compound, symmetry, functional, remark, enthalpy of mixing ΔH_mix from the P-3m1 end members Y3AsS2 and Y3PS2 [meV atom⁻¹]
Y6AsPS4, C2/m, optB86b-vdW, doubtful: it includes the strain energy of another functional's geometry, 1.070